Within PBE, TiHfSrBaO₆ in Pmmm (+0.5% biaxial strain in the (001) plane) is found to have a strain energy per atom of 0.604 meV per atom and a half-trace of the in-plane stress tensor (compression negative) of 1.619 GPa.
Within PBEsol, WLa₂O₆ in P2₁2₁2₁ (-1% uniaxial strain along [010]) is found to have a strain energy per atom of 0.639 meV per atom and a uniaxial stress (tension positive) of -1.216 GPa.
Within PBE, tantalum pentoxide in Cmmm (-1.6% uniaxial strain along [001]) is found to have a strain energy per atom of 8.359 meV per atom and a uniaxial stress (tension positive) of -11.61 GPa.
ordered Sn₀.₅Si₀.₅O₂ in Cmmm (-1.6% biaxial strain in the (100) plane) was studied in CHGNet 0.3.0+D3(BJ) (machine-learned potential), where its strain energy per atom equals 7.222 meV per atom and its half-trace of the in-plane stress tensor (compression negative) equals -7.431 GPa.
NiCo₂Fe₃ in Cmmm (-1.5% uniaxial strain along [010], other dimensions held) was studied in MACE-MPA-0 (machine-learned potential) (remark: doubtful: it relaxed to a cell whose proportions differ from the given one's by over 8%), where its strain energy per atom equals 2.825 meV per atom and its uniaxial stress (tension positive) equals -5.237 GPa.
NbS₂Cl₂ in C2/m (-2.4% uniaxial strain along [100], other dimensions held) was studied in LDA, where its strain energy per atom equals 3.423 meV per atom and its uniaxial stress (tension positive) equals -2.373 GPa.
Within PET-MAD-S 1.6 (machine-learned potential), wurtzite magnesium telluride (+1.2% biaxial strain in the (0001) plane) is found to have a strain energy per atom of 1.891 meV per atom and a half-trace of the in-plane stress tensor (compression negative) of 0.734 GPa.
ordered PtGe₀.₅Si₀.₅ in P2₁/m (+1.5% biaxial strain in the (010) plane) was studied in PET-OMat-S (machine-learned potential), where its strain energy per atom equals 3.107 meV per atom and its half-trace of the in-plane stress tensor (compression negative) equals 1.922 GPa.
Within optB88-vdW, a 2D slab of ordered Hf₀.₅Zr₀.₅Se₂ (+3% biaxial strain in its plane) is found to have a strain energy per atom of 19.12 meV per atom and a mean in-plane 2D stress (positive = tensile) of 2.325 N/m.
Within PBE, KBiHf2O6 in Amm2 (+2.4% biaxial strain in the (001) plane) (remark: doubtful) is found to have a strain energy per atom of 13.97 meV per atom.
Within PBE, ordered GaP₀.₆As₀.₄ in R3m (-2.25% biaxial strain in the (0001) plane) is found to have a strain energy per atom of 12.55 meV per atom and a half-trace of the in-plane stress tensor (compression negative) of -4.099 GPa.
ordered In₀.₅Al₀.₅P in P3m1 (+1% biaxial strain in the (0001) plane) was studied in PBE+D3, where its strain energy per atom equals 2.186 meV per atom and its half-trace of the in-plane stress tensor (compression negative) equals 1.510 GPa.
Within MACE-MPA-0 (machine-learned potential), SnGeSeTe in R3m (+1.5% biaxial strain in the (0001) plane) is found to have a strain energy per atom of 1.815 meV per atom and a half-trace of the in-plane stress tensor (compression negative) of 0.678 GPa.
Within bond-order (force field), Cd2SeTe in Cm (-1% biaxial strain in the (001) plane) is found to have a strain energy per atom of 1.182 meV per atom and a half-trace of the in-plane stress tensor (compression negative) of -0.688 GPa.
Within PET-MAD-S 1.6 (machine-learned potential), SnTi₂WS₈ in C2/m (+1% uniaxial strain along [001]) is found to have a strain energy per atom of 0.467 meV per atom and a uniaxial stress (tension positive) of 0.155 GPa.
Ge₃Si₁₁ in Imm2 (+3% uniaxial strain along [100], other dimensions held) was studied in Tersoff (force field), where its strain energy per atom equals 9.795 meV per atom and its uniaxial stress (tension positive) equals 5.013 GPa.
Ti4V3N7 in C2/m (+2% uniaxial strain along [100]) was studied in GFN1-xTB (tight binding), where its strain energy per atom equals 2.179 meV per atom and its uniaxial stress (tension positive) equals 4.635 GPa.
Within optB88-vdW, a sheet of VReS4 (+4.5% uniaxial strain along a shortest lattice vector) is found to have a strain energy per atom of 20.32 meV per atom and a uniaxial stress (tension positive) of 4.814 N/m.
Within r2SCAN+D3(BJ), zinc-blende InP in F-43m (-1% uniaxial strain along [110]) is found to have a strain energy per atom of 0.788 meV per atom and a uniaxial stress (tension positive) of -0.956 GPa.
Sn₃SeTe₂ in P3̄m1 (+1.2% biaxial strain in the (0001) plane) was studied in PET-OMAD-S (machine-learned potential), where its strain energy per atom equals 1.183 meV per atom and its half-trace of the in-plane stress tensor (compression negative) equals 0.541 GPa.
Within PET-OMAD-S (machine-learned potential), 3C-silicon carbide in F4̄3m (+1% biaxial strain in the (111) plane) is found to have a strain energy per atom of 3.560 meV per atom and a half-trace of the in-plane stress tensor (compression negative) of 5.390 GPa.
NbZrHfN₃ in I4mm (+2% biaxial strain in the (110) plane, other dimensions held) was studied in r2SCAN, where its strain energy per atom equals 18.20 meV per atom and its half-trace of the in-plane stress tensor (compression negative) equals 12.43 GPa.
Within PBE+D3(BJ), ordered MoS₁.₅Se₀.₅ in Pmn2₁ (-3% biaxial strain in the (010) plane) is found to have a strain energy per atom of 29.20 meV per atom and a half-trace of the in-plane stress tensor (compression negative) of -8.920 GPa.
Within PET-OMat-S (machine-learned potential), InGaAsSb in R3m (-1% biaxial strain in the (0001) plane) is found to have a strain energy per atom of 1.457 meV per atom and a half-trace of the in-plane stress tensor (compression negative) of -0.819 GPa.
GaAl3As3Sb in Cm (+3% shear strain between [001] and [010]) was studied in GFN1-xTB (tight binding), where its strain energy per atom equals 1.369 meV per atom and its σ_shear equals 0.742 GPa.
CdZnCl4 in C2/m (+3% shear strain between [010] and [001]) was studied in PBE+D3(BJ), where its strain energy per atom equals 1.323 meV per atom and its σ_shear equals 0.618 GPa.
Within PBE, Al₄YN₅ in R3̄m (-1% biaxial strain in the (10-10) plane) is found to have a strain energy per atom of 3.060 meV per atom and a half-trace of the in-plane stress tensor (compression negative) of -5.025 GPa.
CPb3 in P-4m2 (+3% biaxial strain in the (001) plane, other dimensions held) was studied in PET-MAD-S 1.6 (machine-learned potential), where its strain energy per atom equals 12.63 meV per atom and its half-trace of the in-plane stress tensor (compression negative) equals 2.271 GPa.
Within PET-OMat-S (machine-learned potential), nickel diselenide in Pa3̄ (+3% biaxial strain in the (111) plane) is found to have a strain energy per atom of 12.31 meV per atom and a half-trace of the in-plane stress tensor (compression negative) of 3.736 GPa.
Within MACE-MPA-0 (machine-learned potential), Al₆V₃Hf₃C₁₀ in P3̄m1 (-2.25% biaxial strain in the (0001) plane) is found to have a strain energy per atom of 19.91 meV per atom and a half-trace of the in-plane stress tensor (compression negative) of -13.09 GPa.
wurtzite InAs in P63mc (-0.5% biaxial strain in the (11-20) plane) was studied in GFN1-xTB (tight binding), where its strain energy per atom equals 0.321 meV per atom and its half-trace of the in-plane stress tensor (compression negative) equals -0.355 GPa.
Within GFN1-xTB (tight binding), In4N3As in Amm2 (-1% biaxial strain in the (010) plane) is found to have a strain energy per atom of 1.087 meV per atom and a half-trace of the in-plane stress tensor (compression negative) of -0.894 GPa.